First-principles data

RbIrF5 in P4/mmm, tetragonal by r²SCAN => volume 18.4 Å³ per atom
K4PdSn4 in I222, orthorhombic by r²SCAN => volume 36.1 Å³ per atom